Computed values

L10 MnGa (P4/mmm), neutral Ga-on-Mn antisite, 32-atom cell | PBEsol | mean radial shift ⟨Δr⟩ of the defect's first neighbours (negative if inward) 0.019 angstrom | maximum atomic displacement in the host lattice 0.105 angstrom
HfZrSe2Te2 (P2/m), sheet, 2 layers | PBE+D3(BJ) | work function Φ 4.94 eV
Mg4H2O5 (P-3m1), neutral O vacancy (site 3 of 3), 44-atom cell | r2SCAN0 (remark: doubtful) | calculated largest energy gap near the Fermi level 3.824 eV
LaVN2F2 (Imma) | PW91 | atomic volume 16.7 Å^3/atom
TaNbRu2 (P4/mmm), (110) surface, 8.7 Å film | PBE | surface formation energy 2.36 J/m²
W$_{2}$Mo$_{2}$SSe$_{7}$ (Cm), vanadium on the Mo site (site 2 of 2), V doping level: 12.5% | PBE+D3(BJ) | calculated largest energy gap near the Fermi level 0.721 eV | calculated highest occupied to lowest unoccupied eigenvalue gap 0.000 eV
Sb4Se5S (Pmn21) | SevenNet-0+D3(BJ) (machine-learned potential) | atomic volume 25.7 Å^3/atom
Sc3Al2N5 (R-3m) | PBEsol | a-axis length 3.060 angstrom | cell length c 37.16 angstrom
WMo4C5 (Amm2), neutral W-on-Mo antisite (site 1 of 2), 30-atom cell, from the pure elements | SevenNet-l3i5 (machine-learned potential) | defect formation energy -0.12 eV
Sc2Te3 (R-3m), sheet, 3 layers | HSE06 | calculated lowest direct band-gap energy E$_{dir}$ 1.828 eV
W2B (I4/mcm) | LDA | average DOS within approximately ±0.4 eV of the Fermi level 0.558 states/eV per atom
In$_{8}$AlGa$_{3}$P$_{12}$ (P1) | PBEsol | atomic volume 23.5 Å^3/atom
In3Al3PAs5 (P3m1), neutral In vacancy (site 1 of 3), 36-atom cell, from the pure elements | PBE | defect formation energy 3.90 eV
MgCdZn$_{2}$S$_{4}$ (P3m1), neutral Cd vacancy (V$_\text{Cd}$), 32 atoms/cell | PBE | calculated highest occupied to lowest unoccupied eigenvalue gap 0.000 eV
beta-trisilicon tetranitride (P6$_{3}$/m) | PBE+D2 | calculated largest energy gap near the Fermi level 4.343 eV | calculated highest occupied to lowest unoccupied eigenvalue gap 4.343 eV; vs observed: Si3N4 (amorphous): band gap 5.0 eV (stoichiometric)
HfNbAlC (P$\bar{3}$m1), Sc on the Hf site (Sc$_\text{Hf}$), Sc doping level: 25% | r2SCAN | a-axis length 3.185 angstrom | cell length c 14.20 angstrom | average nearest-neighbor distance at the 3-coordinate dopant site 2.277 angstrom | ΔV$_{atom}$/V$_{atom}$ 0.676 %